Simulation summary

| Formula | Case | Method | Si-Si distance (bond to the leaving group) [Å] | Magnitude of the imaginary frequency [cm-1] |
|---|---|---|---|---|
| first transition state in the aqueous oxidation of the Si-Si bond of Si(OH)3-Si(OH)3 (a cluster model of silicon) by HO2⁻ | 3 further explicit waters, etchant at 1 mol/L, multistep oxidation; at this point: Si-O forms and H transfer | B3LYP-D4/C-PCM | 2.356 | 127 |